Calculated properties

[GGA-PBEsol] ZnIn₂ (space group I4/mcm), Cd-on-Zn substitution (Cd_Zn), 25% Cd substitution: density of states within about 0.4 eV of the Fermi level = 0.395 states/eV per atom